We ran transition-state theory on optB88-vdW//r²SCAN+rVV10 on the reaction OH* + H2 → H* + H2O on amorphous RuO$_2$ film on Ru(0001) bearing 3.8 OH/nm² (model of the native oxide on Ru) (cell footprint 1.57 nm², gas pressure set to 10 Pa) (remark: not checked against measurements; its electronic state is in doubt; one patch of a glass that a learned potential made) and found that its Arrhenius activation energy of desorption of the gaseous product (250 °C) is 1.06 eV and its log10 of the rate constant of desorption of the gaseous product in s⁻¹ (250 °C) is 6.7.

When the reaction O-H* + RuCp2 → O-Ru(C5H5)* + CpH (RuCp2 = bis(cyclopentadienyl)ruthenium) on methylated amorphous SiO2 (a model of SiOCH), with 2.8 Si-CH3 and 1.4 OH per nm² (1.45 nm² cell, gas at 10 Pa) is calculated with transition-state theory on HSE06-D3(BJ)//r²SCAN+rVV10 (remark: not checked against measurements; one patch of a glass that a learned potential made; the slab may have a lower form), the Arrhenius activation energy of desorption of the gaseous product (250 °C) is 1.32 eV and the log10 of the rate constant of desorption of the gaseous product in s⁻¹ (250 °C) is 5.9.

When the reaction N-H* + Ru(EtCp)(dmpd) → N-Ru(EtCp)* + Hdmpd (Ru(EtCp)(dmpd) = (2,4-dimethylpentadienyl)(ethylcyclopentadienyl)ruthenium) on NH$_2$/NH-terminated amorphous Si$_3$N$_4$ (4.3 NH$_2$/nm², 4.3 NH/nm²) (cell footprint 1.16 nm², gas pressure set to 10 Pa) is calculated with transition-state theory on r²SCAN+rVV10 (remark: not checked against measurements; its edge-sharing tetrahedra may be unusually reactive; one patch of a glass that a learned potential made; the slab has a lower form), the Arrhenius activation energy of desorption of the gaseous product (250 °C) is 1.82 eV, the log10 of the prefactor of desorption of the gaseous product in s⁻¹ (250 °C) is 20.1 and the log10 of the rate constant of desorption of the gaseous product in s⁻¹ (250 °C) is 2.6.

We ran transition-state theory on HSE06-D3(BJ)//r²SCAN+rVV10 on the reaction O-H* + Ru(EtCp)(NC4H4) → O-Ru(EtCp)* + pyrrole (Ru(EtCp)(NC4H4) = (ethylcyclopentadienyl)(pyrrolyl)ruthenium) on amorphous HfO2 with 6.7 OH per nm² (1.19 nm² cell, gas at 10 Pa) (remark: not checked against measurements; one patch of a glass that a learned potential made) and found that its Arrhenius activation energy of desorption of the gaseous product (250 °C) is 0.51 eV and its log10 of the rate constant of desorption of the gaseous product in s⁻¹ (250 °C) is 12.5.

We ran transition-state theory on optB88-vdW//r²SCAN+rVV10 on the reaction O-H* + HfCp2Cl2 → O-Hf(C5H5)2Cl* + HCl (HfCp2Cl2 = dichlorobis(cyclopentadienyl)hafnium) on amorphous Al2O3 with 7.2 OH per nm² (1.11 nm² cell, gas at 10 Pa) (remark: not checked against measurements; one patch of a glass that a learned potential made; the slab has a lower form; with estimated vibrations) and found that its Arrhenius activation energy of desorption of the gaseous product (250 °C) is 0.22 eV and its log10 of the rate constant of desorption of the gaseous product in s⁻¹ (250 °C) is 12.5.

When the reaction Ru(chd)(CO)3 → Ru(chd)(CO)2* + CO (Ru(chd)(CO)3 = tricarbonyl(1,3-cyclohexadiene)ruthenium) on AlN(0001) with 75% of the surface Al atoms bearing NH$_2$ and 25% bearing NH$_3$ (cell footprint 1.00 nm², gas pressure set to 10 Pa) is calculated with transition-state theory on ωB97M-V//r²SCAN+rVV10 (remark: not checked against measurements; the polar slab has an unscreened field), the Arrhenius activation energy of desorption of the gaseous product (250 °C) is 0.12 eV and the log10 of the rate constant of desorption of the gaseous product in s⁻¹ (250 °C) is 13.0.

When the reaction [C6H6N]* + HfCl4 → Cl* + [C6H6N]HfCl3 at a full inhibitor layer of aniline (bound by aniline → C6H6N* + ½ H2; 4.3 per nm²), less one molecule per cell, on clean NiAl(110) surface (cell footprint 0.92 nm², gas pressure set to 10 Pa) is calculated with transition-state theory on optB88-vdW//r²SCAN+rVV10 (remark: not checked against measurements; with estimated vibrations), the Arrhenius activation energy of desorption of the gaseous product (250 °C) is 1.22 eV and the log10 of the rate constant of desorption of the gaseous product in s⁻¹ (250 °C) is 6.0.

When the reaction O-H* + Ru(EtCp)2 → O-Ru(EtCp)* + EtCpH (Ru(EtCp)2 = bis(ethylcyclopentadienyl)ruthenium) at a full inhibitor layer of trimethoxy(propyl)silane (bound by Si(nPr)(OMe)3 + H* → SiC5H13O2* + CH4O; 2.0 per nm²), less one molecule per cell, on amorphous WO$_3$, OH coverage 4.1 nm⁻² (native WOx model) (cell footprint 1.46 nm², gas pressure set to 10 Pa) is calculated with transition-state theory on HSE06-D3(BJ)//r²SCAN+rVV10 (remark: not checked against measurements; one patch of a glass that a learned potential made; with estimated vibrations), the Arrhenius activation energy of desorption of the gaseous product (250 °C) is 0.79 eV and the log10 of the rate constant of desorption of the gaseous product in s⁻¹ (250 °C) is 12.0.

When the reaction [C6H5N]H* + Ru(EtCp)2 → [C6H5N]Ru(EtCp)* + EtCpH (Ru(EtCp)2 = bis(ethylcyclopentadienyl)ruthenium) at a full inhibitor layer of aniline (bound by aniline + OH* → C6H6N* + H2O; 2.7 per nm²) on amorphous TiO$_2$ with 4.1 OH per 100 Å² of surface (cell footprint 1.46 nm², gas pressure set to 10 Pa) is calculated with transition-state theory on HSE06-D3(BJ)//r²SCAN+rVV10 (remark: not checked against measurements; one patch of a glass that a learned potential made; the separated products may be too high; with estimated vibrations), the Arrhenius activation energy of desorption of the gaseous product (250 °C) is 0.75 eV and the log10 of the rate constant of desorption of the gaseous product in s⁻¹ (250 °C) is 11.0.

We ran transition-state theory on ωB97M-V//r²SCAN+rVV10 on the reaction O-H* + Ru(EtCp)(NC4H4) → O-Ru(EtCp)* + pyrrole (Ru(EtCp)(NC4H4) = (ethylcyclopentadienyl)(pyrrolyl)ruthenium) on amorphous Ta2O5 with 4.7 OH per nm² (1.27 nm² cell, gas at 10 Pa) (remark: not checked against measurements; one patch of a glass that a learned potential made; the slab has a lower form) and found that its Arrhenius activation energy of desorption of the gaseous product (250 °C) is 0.88 eV and its log10 of the rate constant of desorption of the gaseous product in s⁻¹ (250 °C) is 8.8.

When the reaction Si-H* + SiH3Cl → Si-Cl* + SiH4 on Si(110) covered by a monolayer of hydrogen (one atom bound to each uppermost Si) (cell footprint 1.25 nm², gas pressure set to 10 Pa) is calculated with transition-state theory on HSE06-D3(BJ)//r²SCAN+rVV10 (remark: not checked against measurements), the Arrhenius activation energy of desorption of the gaseous product (250 °C) is 0.07 eV and the log10 of the rate constant of desorption of the gaseous product in s⁻¹ (250 °C) is 12.0.

When the reaction O-H* + Ta(NMe2)5 → O-Ta(NMe2)4* + HNMe2 (Ta(NMe2)5 = pentakis(dimethylamido)tantalum) on Cu$_2$O(100) surface bearing 5.6 bridging OH groups per nm², representing the native oxide of copper (cell footprint 1.43 nm², gas pressure set to 10 Pa) is calculated with transition-state theory on rev-vdW-DF2//r²SCAN+rVV10 (remark: not checked against measurements), the Arrhenius activation energy of desorption of the gaseous product (250 °C) is 0.62 eV and the log10 of the rate constant of desorption of the gaseous product in s⁻¹ (250 °C) is 12.9.

We ran transition-state theory on rev-vdW-DF2//r²SCAN+rVV10 on the reaction C6H13S* + H2 → HexSH + H* at a full inhibitor layer of hexanethiol (bound by HexSH → C6H13S* + ½ H2; 6.1 per nm²) on bare Cu(111) (1.48 nm² cell, gas at 10 Pa) (remark: r2SCAN+rVV10 missed its lab check on layers' densities and losses) and found that its Arrhenius activation energy of desorption of the gaseous product (250 °C) is 1.07 eV and its log10 of the rate constant of desorption of the gaseous product in s⁻¹ (250 °C) is 9.2.

We ran transition-state theory on optB88-vdW//r²SCAN+rVV10 on the reaction [CH3O]* + Ru(tmm)(CO)3 → [CH3O]Ru(tmm)(CO)2* + CO (Ru(tmm)(CO)3 = tricarbonyl(trimethylenemethane)ruthenium) at a full inhibitor layer of trimethoxy(propyl)silane (bound by Si(nPr)(OMe)3 → SiC5H13O2* + CH3O*; 1.7 per nm²), less one molecule per cell, on clean TiN(100) surface (cell footprint 1.78 nm², gas pressure set to 10 Pa) (remark: not checked against measurements; with estimated vibrations) and found that its Arrhenius activation energy of desorption of the gaseous product (250 °C) is 0.34 eV and its log10 of the rate constant of desorption of the gaseous product in s⁻¹ (250 °C) is 12.5.

When the reaction OH* + BuSH → SBu* + H2O (BuSH = butanethiol) on hydroxylated monoclinic ZrO2(-111), with 4.5 bridging OH per nm² (1.33 nm² cell, gas at 10 Pa) is calculated with transition-state theory on optB88-vdW//r²SCAN+rVV10 (remark: not checked against measurements), the Arrhenius activation energy of desorption of the gaseous product (250 °C) is 0.99 eV and the log10 of the rate constant of desorption of the gaseous product in s⁻¹ (250 °C) is 6.9.